First-principles data

r²SCAN+rVV10 run on a free-standing (001) film of 16 cation layers cut from rutile (P42/mnm) SnO2, bare (remark: not checked against measurements) finished: cation sublattice layer spacing L7–L8 (L1 at the surface, both faces averaged) = 1.584 Å, cation sublattice layer spacing L8–L9 (L1 at the surface, both faces averaged) = 1.616 Å
PBEsol + dilute-defect thermodynamics run on Pd₂Al₃ (P3̄m1), Al_Pd defect (remark: not checked against measurements) finished: Arrhenius formation energy at 300 °C at exact stoichiometry = 0.52 eV, effective defect formation energy E_f,eff from the local Arrhenius slope of concentration at 300 °C, off-stoichiometric with 0.2 at.% excess Al = -0.11 eV, effective defect formation energy E_f,eff from the local Arrhenius slope of concentration at 300 °C, off-stoichiometric with 0.2 at.% excess Pd = 1.30 eV
hybrid DFT (HSE06) run on O-vacancy defect near the interface of an amorphous SiO₂ film on amorphous InGaZnO₄ (model #2), d = 2.9 Å from interface 1 into a-SiO₂, local coordination 2 × Si (remark: one site in one model; the defect moves or rebonds away from this site) finished: net spin magnetic moment in charge state +1 = 1 Bohr magnetons, shortest Si–Si internuclear distance across the vacancy with defect charge q = +1 = 5.92 Å, Hirshfeld spin population of the most spin-polarized atom, In, charge state +1 = 0.46 Bohr magnetons
r²SCAN+rVV10 run on monoclinic (P21/c) Hf0.5Zr0.5O2 with Sr on 3.12% of the cation sites and compensating vacancies on 1.56% of the O sites, clamped to the polar phase's (111) plane at +1% biaxial strain, in its own lowest orientation, one quasi-random Zr16Hf15SrO63 cell finished: average Bader charge per Sr atom = 1.59 e, average Bader charge per Hf atom = 2.71 e, average Bader charge per Zr atom = 2.67 e, average Bader charge per O atom = -1.35 e
harmonic transition-state theory on optB88-vdW//rev-vdW-DF2 run on cyclo[CCCHCHCH]* → CCHCHCHC* on Si-terminated NiSi₂(111) (remark: the same calculation in rev-vdW-DF2 missed its lab check on barriers) finished: log₁₀ of the forward rate constant kf (s⁻¹) at 200 °C = -12.8, log₁₀ of the forward rate constant kf (s⁻¹) at 300 °C = -8.1, log₁₀ of the forward rate constant kf (s⁻¹) at 400 °C = -4.8
CCSD(T)//ωB97X-D3(BJ) run on reaction ScCl₃(PH₃)(g) + e⁻ → ScCl₃⁻(g) + PH₃⁺(g) + e⁻ (remark: not checked against measurements) finished: thermochemical reaction threshold ΔE(0 K) = 9.03 eV
B2GP-PLYP-D3(BJ)//ωB97X-D3(BJ) run on gaseous MoF⁻, quintet, anion of: molybdenum monofluoride (remark: a ground state's spin is unsure) finished: spin-state splitting Eel(septet) − Eel(quintet) = 0.21 eV
DFT (r2SCAN) run on aluminium nitride (AlN), B_Al-V_Al, in the q = -3 charge state (remark: such values missed their lab check, which had only other elements) finished: initial-state ΔEB(Al 2p), defective minus perfect crystal, for a single atom 2.5 Å from the defect centre (lower signed value of 2 site types there) = -1.52 eV, Al 2p BE(defective) − BE(pristine), initial state only, single atom, higher-valued of 2 kinds of site at 2.5 Å from the defect centre = -1.46 eV, initial-state ΔEB(Al 2p), defective minus perfect crystal, for a single atom 2.6 Å from the defect centre (lower signed value of 2 site types there) = -1.69 eV, Al 2p BE(defective) − BE(pristine), initial state only, single atom, higher-valued of 2 kinds of site at 2.6 Å from the defect centre = -1.45 eV, initial-state ΔBE(Al 2p) vs. defect-free crystal (single atom at r = 3.4 Å from defect center) = -1.70 eV, initial-state ΔEB(Al 2p), defective minus perfect crystal, for a single atom 4.0 Å from the defect centre (lower signed value of 2 site types there) = -1.63 eV
rev-vdW-DF2 run on Al(CH₃)₂ClI_ad → Al(CH₃)₂Cl_ad + I_ad on Al-terminated γ-TiAl (110) finished: d(Al–I) at the transition state for the bond being cleaved = 3.31 Å, imaginary frequency of the transition state (magnitude, rigid slab) = 43 1/cm, Bader charge on the adsorbate in the transition state (net) = -0.89 e, ZPE difference between transition state and initial state = -0.01 eV
ωB97X-D3(BJ) run on gaseous SiMeBr3⁻, doublet, anion of: tribromo(methyl)silane finished: lowest Hirshfeld spin population (Nα − Nβ) on one Br atom = 0.07, highest Hirshfeld atomic spin density on any Br atom = 0.20
ωB97M-V//ωB97X-D3(BJ) run on gaseous Si(NHMe), name: (methylamido)silicon finished: Si 3p weight in the hole orbital created by vertical ionization = 95 %, rms radius of the hole orbital for vertical ionization = 1.7 Å
r²SCAN-D4//ωB97X-D3(BJ) run on gas-phase dissociative ionization e⁻ + Ir(MeCp)(C2H4)2 → Ir(MeCp)(C2H4)⁺ + C2H4 + 2 e⁻ (remark: not checked against measurements) finished: thermochemical reaction threshold ΔE(0 K) = 8.79 eV
DFT (r2SCAN) run on LiC6 (P6/mmm), r2SCAN structure finished: product of bulk resistivity and electron mean free path for current along a, with constant mean free path = 9.39 ×10⁻¹⁶ Ω m², ρλ along the c axis at constant λ = 40.5 ×10⁻¹⁶ Ω m², resistivity × mean free path (constant MFP, based on direction-averaged conductivity) = 12.6 ×10⁻¹⁶ Ω m²
rev-vdW-DF2 run on NiO(Me-amd)* on Ni(111), Me-amd: N,N'-dimethylacetamidinate (remark: this method missed its lab check) finished: formation energy relative to Ni(s), CH₄(g), NH₃(g), H₂O(g) and H₂(g) = 3.85 eV
r²SCAN-D4//ωB97X-D3(BJ) run on the gas-phase dissociative ionization e⁻ + Se(NMe2)(OH) → Se(NMe2)⁺ + OH + 2 e⁻ (remark: not checked against measurements) finished: thermochemical reaction threshold ΔE(0 K) = 10.23 eV
vdW-DF2 run on tBuCOOH adsorbed on TiN(111), with a full layer of O in the places of the next N, coverage 1.08 per nm², reacted: split into C5H9O2 (on Ti) and H (on O), 1 O-H bond opened (remark: not checked against measurements; an idealized termination; other products may be lower) finished: adsorption energy of the reacted state relative to the gas-phase molecule (negative if exothermic) = -1.80 eV
DFT (PBEsol) run on Mn migration in bulk Cu (remark: the same calculation in r2SCAN missed its lab check) finished: activation enthalpy of diffusion, including any defect formation enthalpy = 2.03 eV
r²SCAN+rVV10 run on Ru(0001), with a quarter layer of O in hcp hollows (2×2), after adsorbing 4.0 F per nm², reaction 1/2 F2(g) → F(surface), 1.01 nm² cell (remark: this method missed its lab check) finished: mean reaction energy between zero coverage and this coverage = -3.18 eV
DFT-LDA run on monoclinic P21/c HfO₂ doped with 18.8% Si on the cation sites, stress-free, Hf₂₆Si₆O₆₄ SQS supercell, one configuration finished: average low-frequency dielectric constant at constant strain = 18.1, smallest principal value of εr^S (static) = 15.3, intermediate principal static dielectric constant (strain-clamped) = 18.2, maximum principal static dielectric constant, strain-clamped = 20.9
DFT (r2SCAN) run on zinc-blende SiGe, P_Ge-Hᵢ, an ordered alloy, charge 0, C3v symmetry, local vibrational mode: the highest of 4, mainly a stretch of Si-H finished: KE(defect H)/KE(mode) = 0.97, fraction of the mode's kinetic energy on a Si atom 1.54 Å from the defect's H atom = 0.03, angular deviation from ⟨111⟩ of the motion of the hydrogen atom in the defect = 0 °
PBEsol (partly with r²SCAN force constants) + T-matrix and Boltzmann transport run on C (Fd-3m), interstitial Fe, neutral, 2 unpaired electrons, 1e20 defects/cm³, 300 K, relaxation-time approximation (remark: the same calculation in r2SCAN missed its lab check; leaves out scattering by the defect's spin or reorientation; from a small supercell, whose images affect the defect strongly) finished: phonon frequency at 50% cumulative lattice thermal conductivity = 3.7 THz, Λph at 50% cumulative κph = 1800 nm
HSE06 on r²SCAN geometries run on amorphous Ga₂O₃, Ga atom (neighbours O at 1.85, 1.92, 1.96, 2.04, 2.09 and 2.10 Å; nearest metal Ga at 2.82 Å; 3.77 Å from the defect) at an O vacancy (charge +2; the missing O was bonded to 3 Ga; nearest metals Ga at 1.9 Å, Ga at 2.1 Å, Ga at 2.3 Å, Ga at 3.0 Å and Ga at 3.1 Å) (remark: such values missed their lab check; a learned potential made the glass; includes a lasting rearrangement of the glass) finished: ⁷¹Ga quadrupole coupling constant (C_Q) = -26.5 MHz, quadrupolar asymmetry parameter ηQ = 0.66
scalar-relativistic ωB97M-V run on Cu + Sr system (two neutral atoms in free space), state: lowest found, energy reference: free atoms (remark: not checked against measurements) finished: interatomic potential at 2 Å = 1.309 eV, interatomic potential at 2.2 Å = 0.033 eV, interatomic potential at 2.4 Å = -0.663 eV
transition-state theory on optB88-vdW//r²SCAN+rVV10 run on amorphous WO3 with 4.1 OH per nm² (a model of tungsten's native oxide), reaction O-H* + Si(nPr)(OMe)3 → O-Si(nPr)(OMe)2* + MeOH (Si(nPr)(OMe)3 = trimethoxy(propyl)silane), 1.46 nm² cell, gas at 10 Pa (remark: r2SCAN+rVV10 missed its lab check on sticking probabilities; a higher saddle may lie on the way; an upper limit; no saddle was found; one patch of a glass that a learned potential made) finished: log₁₀ of the net reaction rate per surface site (s⁻¹) at 150 °C, side reactions ignored = 4.3, log₁₀ of the net reaction rate per surface site (s⁻¹) at 250 °C, side reactions ignored = 4.3, log₁₀ of the net reaction rate per surface site (s⁻¹) at 350 °C, side reactions ignored = 4.2, log₁₀ of the net reaction rate per surface site (s⁻¹) at 450 °C, side reactions ignored = 4.2